First-principles data

SiI2OH* → SiI2* + OH* on Si-terminated Mo5Si3(110) by rev-vdW-DF2 → O–Si distance in the transition state, breaking bond 2.39 Å, ν_imag of the transition state (magnitude, slab frozen) 164 cm-1, q_Bader(ads) at the TS -0.77 e, zero-point energy correction to the forward activation energy -0.03 eV